DFT (PBEsol) predicts that the band of the antisymmetric deformation of CH3 bonded to three Mo (the higher in wavenumber of 2 such; one mode per cell) at the reacting site after the step GaMe3 → GaMe2* + Me* on bare Mo(110) (1.1 nm² cell) (remark: not checked against measurements; the product may have lower forms) has an infrared intensity (per cell, field normal to the surface) of 4.4 km/mol.

DFT (r2SCAN) predicts that Ga on Ni's site in amorphous Ni50Zr50 (mean over sites) (remark: this method missed its lab check; a learned potential made the glass; only 2 sites gave a value; sites were chosen for an easy hop of the host's atom) has an activation energy of the vacancy hop relative to Ni's own (barrier difference less binding) of -0.03 eV.

RPBE on r2SCAN geometries gives Bi dissolved in TiC (titanium carbide) (space group No. 225) (Δμ_i ≤ 0 and vacancy E_f ≥ 0 as the only bounds on the rich limits, no limits from other compounds) (remark: the same calculation in r2SCAN missed its lab check) an equilibrium activation energy of diffusion by C vacancies, from its most stable site (Ti-rich) of 2.72 eV and an equilibrium activation energy of diffusion by C vacancies, from its most stable site (C-rich) of 3.62 eV.

PBE0-D3(BJ)//ωB97X-D3(BJ) predicts that the NiCl + GeH3Cl abstraction channel of the gas-phase NiCl2 + GeH3 reaction (remark: the same calculation in ωB97M-V missed its lab check on transition metals' reaction enthalpies) has a reaction enthalpy at 298 K of -45.1 kJ/mol.

DFT (r2SCAN) gives polar orthorhombic (Pca21) Hf0.5Zr0.5O2 with Sc on 9.38% of the cation sites and P on 9.38% of the cation sites (no applied stress, random alloy modelled by one Hf13Zr13Sc3P3O64 SQS, single-domain, axis convention: 1 the longest axis, 3 parallel to P on the fluorite-referenced branch) (remark: not checked against measurements) a piezoelectric constant e33 of -0.21 C/m², a piezoelectric constant e31 of -1.12 C/m², a piezoelectric constant e32 of -1.09 C/m², a piezoelectric constant e15 of -0.05 C/m² and a piezoelectric constant e24 of 0.78 C/m².

HISS predicts that Pd_Zr in baddeleyite (zirconia) (net magnetization 0 μB (q = -2), 1 μB (q = -3)) (remark: this method missed its lab check) has a transition level above valence band (-2/-3) of 4.77 eV and a transition level below conduction band (-2/-3) of 1.37 eV.

rev-vdW-DF2 gives the Cl-transfer step from adsorbed RhCl(CO)2 to the Rh(100) surface, RhCl(CO)2* → Rh(CO)2* + Cl* (remark: this method missed its lab check; it probably has a faster way to split) an activation barrier from the adsorbed reactant of 0.09 eV and an energy of the transition state relative to the gas-phase reactant of -3.93 eV.

DD-PBE0 on HSE06 geometries predicts that Fe_Hf in hafnon (hafnium silicate) (charge -1, spin 5/2, about D2d symmetry, nucleus: O with 1 Si at 1.62 Å, 1 Fe at 2.07 Å and 1 Hf at 2.23 Å, 2.07 Å from the atom with the most spin, mean of 4 alike) has an isotropic ¹⁷O hyperfine coupling a of -14.3 MHz, an axial ¹⁷O hyperfine coupling b (A∥ = a + 2b) of -2.23 MHz and a net spin on the atom (in its Voronoi cell) of 0.076 electrons.

r2SCAN on HSE06 geometries predicts that Se_C in 4H-silicon carbide (4H polytype, charge +1, spin 1/2, on the hexagonal site of C, about Cs symmetry, nucleus: C with 4 Si at 1.85 to 1.89 Å, 4.4 Å from the atom with the most spin, mean of 3 alike) has a net spin on the atom (in its Voronoi cell) of 0.011 electrons.

collision-limit rate theory on r2SCAN-D4//ωB97X-D3(BJ) gives the vapor-phase conversion of RuCl2(CO)3 to Ru(N(CH3)2)Cl(CO)3 by ligand exchange with SiH3N(CH3)2 (byproduct SiH3Cl) (remark: not checked against measurements; no saddle was found, and the real rate may be far lower; the pair may be trapped as a complex) a log10 of an upper bound on the rate constant in cm³ molecule⁻¹ s⁻¹ (100 °C, high-pressure limit) of -9.6, a log10 of an upper bound on the rate constant in cm³ molecule⁻¹ s⁻¹ (200 °C, high-pressure limit) of -9.7, a log10 of an upper bound on the rate constant in cm³ molecule⁻¹ s⁻¹ (300 °C, high-pressure limit) of -9.7 and a log10 of an upper bound on the rate constant in cm³ molecule⁻¹ s⁻¹ (400 °C, high-pressure limit) of -9.8.

RPBE on r2SCAN geometries gives the W recoil in WSe2 (tungsten diselenide) (2H polytype (6 Se neighbours), 150-atom box at 0 K on the r2SCAN+rVV10 lattice, knock-on velocity parallel to [1 -0.71 -0.29 -0.73], 24° from head-on at a bonded neighbour, clearing the Se atom 2.3 Å ahead by 1.0 Å, single 27.1 eV knock-on run) (remark: not checked against measurements) a potential energy over the perfect crystal's (at the trajectory's highest frame) of 20.09 eV.

PBEsol on HSE06 geometries predicts that Ga on Al's site next to Y on Al's site in alpha-Al2O3 (space group R-3c) (charge -1, spin 1/2, about C1 symmetry, nucleus: Y with 6 O at 2.03 to 2.34 Å, part of the defect, 2.75 Å from the atom with the most spin) (remark: this charge is never the stable one) has a net spin on the atom (in its Voronoi cell) of 0.064 electrons.